Q: What does r2SCAN on r2SCAN+rVV10 geometries give for a C atom (in a molecule with no bond to the surface; bonded to 2 C and S) of intact adsorbed PhSH on SiO2(101) (α-cristobalite, single SiOH: 4.9 nm⁻²) (at a coverage of 0.61/nm²)?
A: The ground-state Bader charge of C is -0.21 e, the Bader atomic charge q(C) in the core-hole final state, hole charge counted is -1.26 e and the gain in QTAIM electron population of the adsorbate due to the core hole (exaggerates the charge transfer) is 0.07.

Task: estimate the r2SCAN on r2SCAN+rVV10 geometries result for a C atom (bonded to 3 H and C) of intact adsorbed EtI on (2×2)-O/Ru(0001) (0.25 ML, hcp hollow) (at a coverage of 0.99/nm²).
Answer: ground-state Bader charge of C 0.10 e, Bader atomic charge q(C) in the core-hole final state, hole charge counted -1.11 e and gain in QTAIM electron population of the adsorbate due to the core hole (exaggerates the charge transfer) 0.43

Task: estimate the r2SCAN on r2SCAN+rVV10 geometries result for a C atom (bonded to 2 H, C and Ga) of intact adsorbed GaEt3 on bare Mo(110) (coverage 0.89 per nm²) (remark: at best metastable, as a reacted form is lower).
Answer: ground-state Bader charge of C -0.38 e, Bader atomic charge q(C) in the core-hole final state, hole charge counted -1.18 e and gain in QTAIM electron population of the adsorbate due to the core hole (exaggerates the charge transfer) 0.59

Task: estimate the r2SCAN on r2SCAN+rVV10 geometries result for a C atom (bonded to 2 H, N and C; one of 4 alike) of intact adsorbed Zr(NEtMe)4 on pristine (0001) facet of α-phase Al2O3 (at a coverage of 0.73/nm²).
Answer: ground-state Bader charge of C 0.37 e, Bader atomic charge q(C) in the core-hole final state, hole charge counted -0.75 e, gain in QTAIM electron population of the adsorbate due to the core hole (exaggerates the charge transfer) 0.12 and initial-state ΔBE(C 1s) range across like atoms (max − min) 0.14 eV

Task: estimate the r2SCAN on r2SCAN+rVV10 geometries result for a C atom (bonded to H, O and C) of intact adsorbed benzaldehyde on a-HfO2 with OH coverage of 6.7 nm⁻² (at a coverage of 0.84/nm²) (remark: one small patch, and a learned potential made the glass; less sure, as electrons probably drifted into a level that the hole pulls down).
Answer: Bader atomic charge q(C) in the core-hole final state, hole charge counted -0.18 e and gain in QTAIM electron population of the adsorbate due to the core hole (exaggerates the charge transfer) 0.29